Simulation summary

Crystal & Case & Method & Remark & Result \\
\hline
Cr atom adsorbed on the surface of a freestanding 1T-SnS$_2$ monolayer & - & r2SCAN+rVV10 + spin-orbit coupling & at one charge the adatom has sunk in, nearly as a split interstitial; such values missed their lab check & (2+/+) level relative to the valence band maximum -0.06 eV; (2+/+) level's depth below the conduction band minimum 2.02 eV; vacuum-referenced (+2/+1) charge transition level -7.17 eV \\
Ge(100)-2×1 with the dangling bond of every dimer atom saturated by one H & etch step (*Ge)2(*GeH)GeBr + HBr(g) → (*Ge)2GeBr2 + *GeH2 (HBr breaking the Ge-Ge dimer bond), 1.28 nm² cell & transition-state theory on HSE06-D3(BJ)//r2SCAN+rVV10 with a ωB97M-V cluster correction & r2SCAN+rVV10 missed its lab check on barriers & log10 of the reaction rate per free site in s⁻¹ from the gas phase at 1 Torr and 25 °C -18.7; log10 of the reaction rate per free site in s⁻¹ from the gas phase at 1 Torr and 250 °C -9.3; log10 of the reaction rate per free site in s⁻¹ from the gas phase at 1 Torr and 600 °C -4.2; base-10 logarithm of the first-order rate constant in s⁻¹ for reaction of the adsorbed reactant at 25 °C -12.2; base-10 logarithm of the first-order rate constant in s⁻¹ for reaction of the adsorbed reactant at 250 °C -1.5 \\
the reaction IrCp(CO)2* → IrCp(CO)* + CO* on Ir(211) precovered with 5.5 H per nm² & 1.82 nm² cell & harmonic transition-state theory on optB88-vdW//rev-vdW-DF2 & the same calculation in rev-vdW-DF2 missed its lab check on clean surfaces' barriers; an adsorbate's ring lies on the surface, and has nearly left its metal; may be too fast, as any rise to the separated fragments isn't counted & log10 k$_{fwd}$ (s⁻¹) at 200 °C 12.6; log10 k$_{fwd}$ (s⁻¹) at 300 °C 12.7; log10 k$_{fwd}$ (s⁻¹) at 400 °C 12.8 \\
cleavage of the Si–O bond by aqueous H$_2$PO$_4$⁻ in the Si(OSiH$_3$)(OH)$_2$-OH cluster model of SiO$_2$ & 3 further explicit waters, etchant at 1 mol/L, associative path & B3LYP-D4/C-PCM & this method missed its lab check & ΔG at 25 °C from the lower to the upper of the two points defining the ωB97M-V barrier 52.7 kJ mol⁻¹ \\
2H-WSe$_2$ (space group P63/mmc) with Os replacing 4.17% of the W atoms (6.7×10²⁰ cm⁻³) & bulk layered crystal, periodic array of neutral dopants, at the undoped r2SCAN+rVV10 lattice, site symmetry mm2, no spin-orbit coupling & LAK on r2SCAN+rVV10 geometries & not checked against measurements & conduction band velocity renormalization v/v$_{undoped}$ at the nominal Fermi level for one electron per dopant (corrected for Brillouin-zone folding) 1.02; Bloch character of the unfolded conduction band at the filling level for one electron per dopant atom 72 %; Os character of the CB (at E$_F$ for 1 e⁻ per dopant) 7.0 %; site-projected conduction-band weight (replaced atom, before doping, at the level reached with one electron per dopant) 3.2 % \\
gas-phase dissociation BCpMe2 → BMe2 + Cp & - & B2GP-PLYP-D3(BJ)//ωB97X-D3(BJ) & not checked against measurements & BDE(0 K) 3.65 eV \\
extra Mn atom in fluorosilicate glass (SiOF) with 7% F & charge +2, Fermi level at mid-gap, mean over cells' lowest sites & PBEsol on r2SCAN geometries & not checked against measurements; the glass is a bond-switching model & heat of solution relative to bulk Mn 3.30 eV; incorporation energy relative to an isolated Mn atom -1.25 eV \\
Sc-substituted polar orthorhombic HfO$_2$ with Sc on 12.5% of cation sites and 3.12% of the O sites vacant to compensate it & (111) film at -2% biaxial strain, one quasi-random Hf28Sc4O62 cell, uniform polarization reversal with oxygen crossing the cation planes, through Pbcm & r2SCAN+rVV10 & includes an atom's hop to another site & volume per cation site at the transition state 31.82 Å3; calculated band gap E$_g$ (at the transition state) 3.9 eV \\
hexagonal La$_2$O$_3$(0001) hydroxylated to 10.0 OH groups/nm² & surface O atom (bonded to 3 La, and to Zr of the adsorbate; 0.4 Å below the adsorbate-free surface's top heavy atom) beside the adsorbed product of the step O-Zr(C5H5)(NMe2)2* + H2O → O-Zr(C5H5)(NMe2)(OH)* + HNMe2 (earlier: ZrCp(NMe2)3 binds at O-H and loses NMe2 as HNMe2), coverage 0.83 per nm² & r2SCAN ΔSCF on r2SCAN+rVV10 geometries & its lab check passed, but had no case like this; one of several forms of this termination; the surface is metastable, as it has a lower form; the product may have lower forms; a little less sure, as it converged slowly & E$_B$(O 1s) (adsorbate-free surface E$_{vac}$ = 0, calibrated to one experimental line) 532.29 eV \\
bare Cu(111) surface & N atom (bonded to 2 C and P; one of 3 alike) of intact adsorbed P(NMe2)3, coverage 1.14 per nm² & r2SCAN ΔSCF on r2SCAN+rVV10 geometries & its lab check passed, but had no case like this; the hole is probably overscreened in this small cell & N 1s binding energy (referenced to the Fermi level, calibrated to one measured line) 399.42 eV \\
the reaction HCl* → Cl* + H* on Si-terminated NbSi2(10-12) precovered with 13.7 F per nm² & 1.53 nm² cell & optB88-vdW//rev-vdW-DF2 & the same calculation in rev-vdW-DF2 missed its lab check on clean surfaces' barriers; the surface itself rearranges; the layer rearranges into a higher form than its reference, and a lower one may exist; may include a further rebuilding of the surface; any barrier to entering the layer is left out & apparent activation barrier, referenced to the gas-phase reactant 0.03 eV \\
alpha-aluminum oxide & substitutional Cr impurity at the Al site, charge +1, spin 1, about C1 symmetry, nucleus: Al with 6 O at 1.83 to 2.01 Å, 2.83 Å from the atom with the most spin, mean of 2 alike & hybrid DFT (HSE06) & the isotropic part lacks core polarization & ²⁷Al principal hyperfine constant A$_{ii}$ (smallest in magnitude) 3.53 MHz; principal ²⁷Al hyperfine coupling of second-largest magnitude 3.57 MHz; principal ²⁷Al hyperfine coupling of largest magnitude 6.53 MHz \\